## RhCl(PF3)2 adsorbed on Rh(111) precovered with 7.6 CO per nm², 1.57 nm² cell
optB88-vdW//rev-vdW-DF2 results
remark: the same calculation in rev-vdW-DF2 missed its lab check on clean surfaces
binding energy to the surface (negative if bound): -2.79 eV

## ordered In0.125Al0.875N (Cm), substitutional barium impurity at the indium site, ordered alloy phase, chemical potential of barium set to -2.6 eV and of indium to 0 eV, measured from their elemental values
r²SCAN with HSE06 band edges results
remark: not converged with the cell's size; not checked against measurements
formation energy (charge +1, Fermi level at VBM): 5.68 eV
formation energy (charge -1, Fermi level at VBM): 8.85 eV
defect formation energy at mid-gap: 6.59 eV

## Mo(110), with half a layer of O in threefold hollows (2×1), surface Mo atom (bonded to 2 O and 10 Mo, and to Cl of the adsorbate; 1.1 Å below the adsorbate-free surface's top heavy atom; one of 2 alike) beside reacted WCl5 (split into Cl4W (on Mo and O) and Cl (on Mo)), coverage 0.89 per nm²
RPBE ΔSCF on r²SCAN+rVV10 geometries results
remark: its lab check passed, but had no case like this; other products may be lower
EB(Mo 3d5/2) (EF = 0, calibrated to one experimental line): 228.24 eV
Mo 3d5/2 relative binding energy (substrate line set to zero): 0.35 eV

## amorphous indium-zinc oxide (1:3 In:Zn), O atom (bonded to 4 Zn at 1.96 to 2.05 Å), melt-quench model no. 5, without defects
r2SCAN meta-GGA results
remark: such values missed their lab check; a learned potential made the glass
¹⁷O quadrupolar coupling constant C_Q: -1.50 MHz
quadrupolar asymmetry parameter ηQ: 0.79

## InP(110) (clean surface), C atom (in C2H6Al; bonded to 3 H and Al; C-Al 1.95 Å) of the adsorbed product of the step AlMe3 → AlMe2* + Me*, at a coverage of 0.68/nm²
r²SCAN ΔSCF on r²SCAN+rVV10 geometries results
remark: its lab check passed, but had no case like this; the product may have lower forms
C 1s binding energy (referenced to the vacuum level of the adsorbate-free surface, calibrated to one measured line): 288.27 eV

## (La, V)-codoped t-HfO2 (P42/nmc) with dopants on 3.12% and 3.12% of cation sites, respectively, zero pressure, one Hf30LaVO64 SQS
r²SCAN+rVV10 results
remark: not checked against measurements; the tetragonal cell is distorted, and is tetragonal only on average
mean high-frequency relative permittivity: 4.78

## gallium on the arsenic site near the Al2O3/GaAs(001) interface (As-terminated GaAs), 1.5 Å into the GaAs from interface 2, the lower As-terminated (001) face of GaAs against Al2O3, at a site bonded to 1 Al + 1 As + 2 Ga
r2SCAN meta-GGA results
remark: one site in one model; includes a wider rearrangement of the stack; the same calculation in HSE06 missed its lab check
effective correlation energy U_eff at charge state -1: 0.29 eV

## gas-phase dissociative ionization e⁻ + SiCl2(NMe2)2 → SiCl2(NMe2) + NMe2⁺ (rearranged) + 2 e⁻
CCSD(T)//ωB97X-D3(BJ) results
remark: not checked against measurements
thermochemical threshold at 0 K: 10.01 eV